With AM05, we obtain for BiFeTe3 (bismuth iron telluride) (Pm-3m, no. 221) a DOS within ~0.2 eV of E_F of 1.064 states/eV per atom, a spin polarisation of the electronic states near the Fermi level of -36.85 % and a maximum local spin moment of 2.380 Bohr magnetons.

With DFT-PBE, we obtain for B20 manganese silicide (-1% isotropic strain within the (001) plane) a DOS within ~0.2 eV of E_F of 0.614 states/eV per atom, a spin polarisation of the electronic states near the Fermi level of -50.90 %, a maximum local spin moment of 1.004 Bohr magnetons, a strain energy E_s of 3.524 meV atom⁻¹ and a direction-averaged in-plane stress σ_ip (positive for tension) of -4.579 GPa. When unstrained MnSi (B20, P213) is measured, the ordered moment is 0.4 μB (for Mn, approximate, helical ordered state).

Calculations on CGe9 (Cm, no. 8) with DFT-PBEsol yield a V/N of 20.4 Å³ per atom.

With DFT-HSE06, we obtain for Al4PBi2Sb (Pmm2) a calculated band gap E_g of 0.90 eV.

With r2SCAN+D3(BJ), we obtain for ordered HfMoS1.5Te2.5 (Pm, no. 6) a DOS within ~0.4 eV of E_F of 0.336 states/eV per atom.

Calculations on NaBiTe2 (sodium bismuth telluride) (Fdd2, no. 43) with DFT-r2SCAN yield a V/N of 33.6 Å³ per atom.

With SevenNet-0 (machine-learned potential), we obtain for intermetallic TiW (Pm-3m, no. 221) (uniaxially strained by -2.4% along [111]) a lowest zone-center optical phonon frequency (negative if imaginary) of 161.8 1/cm.

With DFT-PBEsol, we obtain for TiNiSi2 (P4/mmm) (+2.4% uniaxial strain along [001]) a V/N of 12.6 Å³ per atom.